Calculated properties

Compound	Symmetry	Case	Theory	Remark	Result
one Cr atom on free-standing graphene with a four-atom hole (one C and its three neighbours) whose 6 rim atoms each carry one H	-	-	HSE06+rVV10 on r²SCAN+rVV10 geometries	the same calculation in r2SCAN+rVV10 missed its lab check	E_b at the lowest-energy site, relative to the free atom (positive = bound) 1.25 eV; lowest-energy-site energy with respect to an adatom on the pristine monolayer -1.00 eV
single Cu adatom on free-standing pristine monolayer 1H-MoS2 under 2% biaxial tensile strain	-	-	HSE06+rVV10 on r²SCAN+rVV10 geometries	the same calculation in r2SCAN+rVV10 missed its lab check	E_b at the lowest-energy site, relative to the free atom (positive = bound) 1.63 eV; transition-state energy for penetration relative to the free atom 1.63 eV
Ag/1H-WSe2 free-standing monolayer with one Se2 double vacancy, both Se atoms of a column removed (one Ag atom)	-	-	HSE06+rVV10 on r²SCAN+rVV10 geometries	the same calculation in r2SCAN+rVV10 missed its lab check	E_b at the lowest-energy site, relative to the free atom (positive = bound) 2.24 eV; transition-state energy for penetration relative to the free atom 0.91 eV; lowest-energy-site energy with respect to an adatom on the pristine monolayer -1.64 eV; energy at the top of the pass-through path measured from the adatom state on the pristine monolayer 1.51 eV
cubic copper (Cu)	Fm-3m, #225	interstitial-interstitial N–O complex, separated by 3.71 Å, 1 host atom adjacent to both, 6 Cu around N, 6 Cu around O, 108-site supercell	PBEsol on rescaled r²SCAN geometries	not checked against measurements	pair binding energy (positive when binding is favorable) 0.059 eV